First-principles data

VASP (PBEsol with hybrid band edges) run on GaAs, doped with 10^19 cm⁻³ Be, grown at 500 °C with anion share 0.6 finished: common logarithm of the number of holes per cubic centimeter = 19.00, acceptor ionization energy E_A = 0.0202 eV, thermodynamic supersaturation = -0.145 eV